Simulation summary

1. W3Fe2C (tungsten iron carbide) in P4132, no. 213: PBE mean atomic volume 12.8 Å^3/atom